Simulation summary

DFT-PBEsol gives a B dopant on a C site (next to 6 V) in VTaCSi [P-3m1] (1 of 8 replaced) a density of electronic states g(E) within roughly 0.4 eV on either side of the Fermi level of 0.440 states/eV per atom.
rVV10 predicts that a Sb dopant on a Se site (site 6 of 6) in ordered Hf0.5Ti0.5S0.5Se1.5 [P3m1] (1 of 18 replaced) has a density of electronic states g(E) within roughly 0.4 eV on either side of the Fermi level of 0.435 states/eV per atom.
DFT-r2SCAN predicts that a neutral Cu vacancy in Ni7Cu2 [P-31m] (27-atom cell) has a density of electronic states g(E) within roughly 0.4 eV on either side of the Fermi level of 1.071 states/eV per atom, a spin polarization near the Fermi level of -70.42 %, a total magnetic moment per cell of 14.41 μB and a largest on-site spin moment of 0.791 μB.
DFT-r2SCAN gives K3Sb2 [C2/c] a density of electronic states g(E) within roughly 0.4 eV on either side of the Fermi level of 0.692 states/eV per atom.